| formula | symmetry | theory | remark | hole effective mass (harmonic mean over directions) [m_0] |
|---|---|---|---|---|
| Ba1 O6 Sr1 Ti1 Zr1 | Pmmm | revPBE | doubtful | 1.352 |
| titanium tetrabromide | P2/c | PBE+D3(BJ) | doubtful | 0.843 |